DFT results

[r2SCAN + spin-orbit coupling] Hf(AsO4)F in C2/m, monoclinic, hole carriers (remark: The holes are so heavy that they may hop rather than move in bands, which the calculation assumes): highest power factor over relaxation time (300 K) = 15 ×10¹⁰ W/(m K² s), highest power factor over relaxation time (600 K) = 17 ×10¹⁰ W/(m K² s), highest power factor over relaxation time (900 K) = 17 ×10¹⁰ W/(m K² s)
[HSE06 + spin-orbit coupling] CuHgInTe3 in Cm, monoclinic, electron transport: highest power factor over relaxation time (with a coefficient of at least 100 microvolt per K, 600 K) = 2.2 ×10¹⁰ W/(m K² s)
[r2SCAN + spin-orbit coupling] K3(B12H12)I in R-3m, electrons: highest power factor over relaxation time (300 K) = 2.7 ×10¹⁰ W/(m K² s), highest power factor over relaxation time (600 K) = 7.5 ×10¹⁰ W/(m K² s), highest power factor over relaxation time (900 K) = 14 ×10¹⁰ W/(m K² s)
[r2SCAN + spin-orbit coupling] SrZr(AsO4)2 in C2/m, monoclinic, electron transport: highest power factor over relaxation time (300 K) = 7.5 ×10¹⁰ W/(m K² s), highest power factor over relaxation time (600 K) = 15 ×10¹⁰ W/(m K² s), highest power factor over relaxation time (900 K) = 21 ×10¹⁰ W/(m K² s)
[r2SCAN + spin-orbit coupling] Cu2B2SeS3 in C2, monoclinic, electron transport: highest power factor over relaxation time (with a coefficient of at least 100 microvolt per K, 300 K) = 4.1 ×10¹⁰ W/(m K² s), highest power factor over relaxation time (with a coefficient of at least 100 microvolt per K, 600 K) = 23 ×10¹⁰ W/(m K² s)
[r2SCAN + spin-orbit coupling] Ba3MoO6 in R-3, rhombohedral, electron transport: highest power factor over relaxation time (300 K) = 11 ×10¹⁰ W/(m K² s), highest power factor over relaxation time (600 K) = 16 ×10¹⁰ W/(m K² s), highest power factor over relaxation time (900 K) = 18 ×10¹⁰ W/(m K² s)
[r2SCAN + spin-orbit coupling] cubic SrHfO3 in Pm-3m, cubic, electron transport: highest power factor over relaxation time (with a coefficient of at least 100 microvolt per K, 300 K) = 7.1 ×10¹⁰ W/(m K² s), highest power factor over relaxation time (with a coefficient of at least 100 microvolt per K, 600 K) = 25 ×10¹⁰ W/(m K² s)
[HSE06 + spin-orbit coupling] KSbP2S6 in P21, monoclinic, hole carriers: highest power factor over relaxation time (300 K) = 6.4 ×10¹⁰ W/(m K² s), highest power factor over relaxation time (600 K) = 12 ×10¹⁰ W/(m K² s), highest power factor over relaxation time (900 K) = 14 ×10¹⁰ W/(m K² s)
[r2SCAN + spin-orbit coupling] ZrGeF6 in P2/c, monoclinic, electron transport (remark: The electrons are so heavy that they may hop rather than move in bands, which the calculation assumes): highest power factor over relaxation time (300 K) = 7.6 ×10¹⁰ W/(m K² s), highest power factor over relaxation time (600 K) = 7.3 ×10¹⁰ W/(m K² s), highest power factor over relaxation time (900 K) = 6.2 ×10¹⁰ W/(m K² s)
[r2SCAN + spin-orbit coupling] InAlAs2 in R3m, rhombohedral, electron transport: highest power factor over relaxation time (with a coefficient of at least 100 microvolt per K, 300 K) = 1.1 ×10¹⁰ W/(m K² s), highest power factor over relaxation time (with a coefficient of at least 100 microvolt per K, 600 K) = 20 ×10¹⁰ W/(m K² s)
[HSE06 + spin-orbit coupling] KSr4(BO3)3 in Ama2, orthorhombic, hole carriers (remark: The holes are so heavy that they may hop rather than move in bands, which the calculation assumes): highest power factor over relaxation time (300 K) = 4.2 ×10¹⁰ W/(m K² s), highest power factor over relaxation time (600 K) = 3.5 ×10¹⁰ W/(m K² s), highest power factor over relaxation time (900 K) = 2.9 ×10¹⁰ W/(m K² s)
[r2SCAN + spin-orbit coupling] plumboselite (Pb3O2(SeO3)), electron transport: highest power factor over relaxation time (with a coefficient of at least 100 microvolt per K, 300 K) = 6.8 ×10¹⁰ W/(m K² s)
[HSE06 + spin-orbit coupling] Zn2SnSiN4 in I-4, tetragonal, hole carriers: highest power factor over relaxation time (300 K) = 46 ×10¹⁰ W/(m K² s), highest power factor over relaxation time (600 K) = 87 ×10¹⁰ W/(m K² s), highest power factor over relaxation time (900 K) = 99 ×10¹⁰ W/(m K² s)
[HSE06 + spin-orbit coupling] As in Cmce, orthorhombic, hole carriers: highest power factor over relaxation time (with a coefficient of at least 100 microvolt per K, 300 K) = 2.8 ×10¹⁰ W/(m K² s), highest power factor over relaxation time (with a coefficient of at least 100 microvolt per K, 600 K) = 12 ×10¹⁰ W/(m K² s)
[r2SCAN + spin-orbit coupling] ZnIn2Te4 in P-42m, tetragonal, electron transport (remark: The undoped crystal's own electrons and holes change the coefficient by 10 μV/K or more up to 10¹⁸ per cm³ at 900 K, and the second set's often at heavier doping and lower temperature too. Those values hang on the gap, and on giving electrons and holes the same relaxation time. r2SCAN usually makes a gap too narrow. HSE06 gives these bands a gap of 1.23 eV): highest power factor over relaxation time (300 K) = 6.9 ×10¹⁰ W/(m K² s), highest power factor over relaxation time (600 K) = 20 ×10¹⁰ W/(m K² s), highest power factor over relaxation time (900 K) = 37 ×10¹⁰ W/(m K² s)
[HSE06 + spin-orbit coupling] In7AlAs8 in F-43m, electrons: highest power factor over relaxation time (300 K) = 0.79 ×10¹⁰ W/(m K² s), highest power factor over relaxation time (600 K) = 2.2 ×10¹⁰ W/(m K² s), highest power factor over relaxation time (900 K) = 4.0 ×10¹⁰ W/(m K² s)